Calculated properties

* TaMo3S4Se4 [P3m1, No. 156]: DFT-PBE D(E) averaged from about 0.4 eV below to about 0.4 eV above EF 0.196 states/eV per atom